Calculated properties

compound & space group & case & functional & remark & eigenvalue of A(³¹P) closest to zero [MHz] & ³¹P A-tensor principal component of second-largest magnitude [MHz] & ³¹P HFC A$_{zz}$ (principal value of largest magnitude) [MHz] \\
\hline
4H-carborundum & - & P on the C site complexed with vanadium on the Si site, 4H polytype, charge +1, spin 1/2, on the quasi-cubic site of C and the quasi-cubic site of Si, about Cs symmetry, nucleus: P with 3 Si at 2.17 Å and 1 V at 2.31 Å, part of the defect, 2.31 Å from the atom with the most spin & HSE & the isotropic part lacks core polarization & -78.6 & -78.7 & -88.3 \\
zinc-blende gallium monophosphide & F$\bar{4}$3m & nearest-neighbor N$_{P}$–O$_{P}$ pair, charge 0, spin 1/2, about Cs symmetry, nucleus: P with 4 Ga at 2.35 to 2.38 Å, 5.51 Å from the atom with the most spin & HSE & the isotropic part lacks core polarization & 34.7 & 35.4 & 47.3 \\